{"formula": "CH3NCH adsorbed on Ir(111)", "xc": "rev-vdW-DF2", "remark": "this method missed its lab check", "ΔE_form with CH4, NH3 and H2 gases as the energy reference [eV]": 1.37}
{"formula": "gas-phase dissociation SiMe2(tBu)⁻ → SiMe(tBu)⁻ + CH3", "xc": "ωB97M-V//ωB97X-D3(BJ)", "remark": "not checked against measurements", "dissociation energy at 0 K [eV]": 3.17}